First-principles data

## tetragonal (P42/nmc) phase of ZrO₂ doped with Sc on 12.5% of cation sites, with 3.12% of the O sites vacant for charge compensation, film constrained in plane to the (111) net of the polar phase, biaxially strained by 0%, own lowest-energy orientation, alloy modeled by one Zr₂₈Sc₄O₆₂ SQS
r²SCAN+rVV10 results
average dynamical charge of Sc, Born (transverse): 3.96 e
average dynamical charge of Zr, Born (transverse): 5.40 e
average dynamical charge of O, Born (transverse): -2.69 e